* pair of neutral Pd and W atoms in vacuum, lowest electronic state found, head-on collision, by centre-of-mass energy: scalar-relativistic Hartree-Fock (remark: not checked against measurements; lacks spin-orbit coupling, which matters here) distance of closest approach (at 3 eV) 1.977 Å, distance of closest approach (at 10 eV) 1.707 Å, distance of closest approach (at 30 eV) 1.447 Å, distance of closest approach (at 100 eV) 1.181 Å